{"compound": "Lu2 Na3 S6 Y1", "space_group": "C2/m, monoclinic", "method": "PBEsol", "hole conductivity effective mass (directional harmonic mean) [mₑ]": 0.499, "shear modulus (VRH average) [GPa]": 33.58, "VRH Young's modulus [GPa]": 82.50, "highest Γ-point phonon frequency of the simulation cell [cm^-1]": 280.1, "mixing enthalpy with respect to R-3m NaYS2 and R-3m NaLuS2 [meV atom⁻¹]": 0.809, "isotropic Poisson ratio (VRH)": 0.228}
{"compound": "sodium nitrite (NaNO2)", "space_group": "Imm2, orthorhombic", "system": "under biaxial strain of -0.5% in the (010) plane", "method": "LDA", "remark": "doubtful", "hole conductivity effective mass (directional harmonic mean) [mₑ]": 8.890}
{"compound": "AlBN2", "space_group": "R3m", "method": "LDA", "hole conductivity effective mass (directional harmonic mean) [mₑ]": 0.893}
{"compound": "C2 Si1 Zr1", "space_group": "R3m, rhombohedral", "method": "LDA", "hole conductivity effective mass (directional harmonic mean) [mₑ]": 0.777}
{"compound": "c-boron arsenide", "system": "ε_biax = +3% in the (001) plane, all other strains zero", "method": "GLLB-SC", "hole conductivity effective mass (directional harmonic mean) [mₑ]": 0.215}
{"compound": "Ca2 N2 Zn1", "space_group": "I4/mmm, tetragonal", "system": "under biaxial strain of +0.8% in the (001) plane", "method": "GLLB-SC", "hole conductivity effective mass (directional harmonic mean) [mₑ]": 0.957}
{"compound": "stishovite (silicon dioxide)", "method": "mBJ", "hole conductivity effective mass (directional harmonic mean) [mₑ]": 1.436}
{"compound": "magnesite (MgCO3)", "space_group": "R-3c", "system": "+1% biaxial strain in the (0001) plane, other dimensions held", "method": "TPSS", "hole conductivity effective mass (directional harmonic mean) [mₑ]": 3.408, "strain energy [meV atom⁻¹]": 1.445, "average of the two in-plane principal stresses (tension taken as positive) [GPa]": 3.056}
{"compound": "B3 In1 N4", "space_group": "P-43m, cubic", "system": "under biaxial strain of +1.5% in the (001) plane", "method": "PBE", "hole conductivity effective mass (directional harmonic mean) [mₑ]": 0.968, "strain energy [meV atom⁻¹]": 5.092, "average of the two in-plane principal stresses (tension taken as positive) [GPa]": 6.794}
{"compound": "zinc-blende ZnS", "space_group": "F-43m, cubic", "system": "at a pressure of 6 GPa", "method": "AM05", "hole conductivity effective mass (directional harmonic mean) [mₑ]": 0.369, "experiment": "ZnS (zincblende, F-43m) at ambient pressure: hole mass = 0.59 m_e (300 K)"}
{"compound": "Al1 Ca1 H1 Si1", "space_group": "P3m1, trigonal", "system": "ε_biax = -3% in the (0001) plane, all other strains zero", "method": "LDA", "remark": "doubtful: the gap is so narrow that the bands may be inverted", "hole conductivity effective mass (directional harmonic mean) [mₑ]": 0.246}
{"compound": "ordered Mg0.5Zn0.5Se", "space_group": "R-3m, rhombohedral", "method": "WC", "remark": "doubtful", "hole conductivity effective mass (directional harmonic mean) [mₑ]": 0.564}
{"compound": "wurtzite ZnO", "space_group": "P63mc", "system": "at 4 GPa", "method": "PBE+D3(BJ)", "hole conductivity effective mass (directional harmonic mean) [mₑ]": 0.454, "experiment": "ZnO (wurtzite, P63mc) at ambient pressure: hole mass = 0.59 m_e (single value)"}
{"compound": "cadmium telluride (CdTe)", "method": "PBEsol", "hole conductivity effective mass (directional harmonic mean) [mₑ]": 0.133, "shear modulus (VRH average) [GPa]": 14.08, "VRH Young's modulus [GPa]": 37.98, "elastic stiffness coefficient c11 [GPa]": 53.19, "elastic stiffness coefficient c12 [GPa]": 36.14, "experiment": "hole mass = 0.66 m_e (zincblende, 77 K), shear modulus = 13.9 GPa (polycrystal), Young's modulus = 37 GPa (zincblende), C11 = 55.7 GPa (zincblende), C12 = 37.4 GPa (293 K)"}
{"compound": "Ga1 N3 Sc1 Y1", "space_group": "P3m1, trigonal", "method": "PBEsol", "hole conductivity effective mass (directional harmonic mean) [mₑ]": 0.618, "shear modulus (VRH average) [GPa]": 81.16, "VRH Young's modulus [GPa]": 213.9, "elastic stiffness coefficient c11 [GPa]": 348.5, "elastic stiffness coefficient c12 [GPa]": 140.5}
{"compound": "ordered Al0.5Ga0.5P", "space_group": "R3m, rhombohedral", "method": "r2SCAN", "hole conductivity effective mass (directional harmonic mean) [mₑ]": 0.283}
{"compound": "CuAu-ordered In0.5Ga0.5P", "system": "under biaxial strain of +1% in the (001) plane", "method": "AM05", "hole conductivity effective mass (directional harmonic mean) [mₑ]": 0.164, "strain energy [meV atom⁻¹]": 1.472, "average of the two in-plane principal stresses (tension taken as positive) [GPa]": 1.068}
{"compound": "NaNGeO", "space_group": "R3m", "method": "r2SCAN", "hole conductivity effective mass (directional harmonic mean) [mₑ]": 1.373}
{"compound": "ordered Sn0.5Si0.5O2", "space_group": "I-4, tetragonal", "method": "RPBE", "remark": "doubtful", "hole conductivity effective mass (directional harmonic mean) [mₑ]": 4.763}
{"compound": "iron diphosphide (FeP2)", "space_group": "Pnnm, orthorhombic", "system": "at the lattice parameters of RuP2", "method": "WC", "hole conductivity effective mass (directional harmonic mean) [mₑ]": 2.719}
{"compound": "Li3Sb", "space_group": "Fm-3m", "system": "-1.6% uniaxial strain along [110]", "method": "PBEsol+D3", "hole conductivity effective mass (directional harmonic mean) [mₑ]": 0.271, "strain energy [meV atom⁻¹]": 1.027, "σ_uniaxial (tensile > 0) [GPa]": -1.293}
{"compound": "cubic ZIS", "space_group": "Fd-3m, cubic", "system": "at the lattice parameters of CdIn2S4", "method": "PBEsol", "hole conductivity effective mass (directional harmonic mean) [mₑ]": 0.988}
{"compound": "NaNCO", "space_group": "R3m", "system": "at 2.5 GPa", "method": "SCAN", "remark": "doubtful: the cell isn't fully relaxed", "hole conductivity effective mass (directional harmonic mean) [mₑ]": 2.081}
{"compound": "K1 P1 Sn1", "space_group": "P6_3mc, hexagonal", "method": "LDA", "hole conductivity effective mass (directional harmonic mean) [mₑ]": 0.357, "shear modulus (VRH average) [GPa]": 22.11, "VRH Young's modulus [GPa]": 54.84, "elastic stiffness coefficient c11 [GPa]": 74.25, "elastic stiffness coefficient c12 [GPa]": 23.56}